r2SCAN+U run on Na2ZnU2(C2O4)6·4H2O [P-1, No. 2] finished: average Na Bader charge = 0.91 e, average Zn Bader charge = 1.45 e, average U Bader charge = 2.81 e, average H Bader charge = 0.64 e, average C Bader charge = 1.76 e, average O Bader charge = -1.25 e
DFT (r2SCAN) run on In5Pd4Sr2 [Fmmm, No. 69] finished: average Sr Bader charge = 1.42 e, average Pd Bader charge = -0.85 e, average In Bader charge = 0.11 e
DFT (r2SCAN) run on Zn4PtIr2 [Cmmm, No. 65] finished: average Ir Bader charge = -0.76 e, average Pt Bader charge = -0.69 e, average Zn Bader charge = 0.55 e
r2SCAN+U run on ScCoCa3O6 [R-3c, No. 167] finished: average Ca Bader charge = 1.57 e, average Co Bader charge = 1.40 e, average Sc Bader charge = 1.99 e, average O Bader charge = -1.35 e
r2SCAN+rVV10 run on Ag2CsBr2Cl [Cmcm, No. 63] finished: average Cs Bader charge = 0.86 e, average Ag Bader charge = 0.46 e, average Br Bader charge = -0.58 e, average Cl Bader charge = -0.63 e
r2SCAN+U run on SnMnF6 [R-3, No. 148] finished: average Mn Bader charge = 1.71 e, average Sn Bader charge = 2.86 e, average F Bader charge = -0.76 e
DFT (r2SCAN) run on Rh2Zr2Mg [Immm, No. 71] finished: average Mg Bader charge = 1.50 e, average Zr Bader charge = 1.41 e, average Rh Bader charge = -2.16 e
r2SCAN+rVV10 run on PdN2F2 [C2/m, No. 12] finished: average Pd Bader charge = 1.17 e, average N Bader charge = 0.00 e, average F Bader charge = -0.58 e